Simulation summary

According to DFT-PBEsol, a neutral vacancy on the indium sublattice (4-fold site) in a sheet of GaIn₂Se₄ (pure-element reservoirs, 28-atom supercell) has a formation energy of -0.44 eV.
According to r2SCAN+D4, a neutral indium-on-phosphorus antisite (site 1 of 5) in monoclinic GaIn₄P₅ (space group Cm) (pure-element reservoirs, 30-atom supercell) (remark: doubtful: it includes the strain energy of another functional's geometry) has a formation energy of 3.03 eV.